DFT results

| Compound | Functional | Remark | W height above the topmost atoms of the clean surface [Å] | W displacement from the ideal lattice site [Å] | Shortest W–Ti distance [Å] | Shortest W–Si distance [Å] | W Bader charge [e] | Maximum host-atom displacement Δr_max [Å] |
|---|---|---|---|---|---|---|---|---|
| W in place of one Si atom 5.1 Å below the Si/Ti-terminated Ti5Si3(0001) surface | rev-vdW-DF2 | run without spin, though it may be magnetic | -5.09 | 0.20 | 2.59 | 2.77 | -1.51 | 0.17 |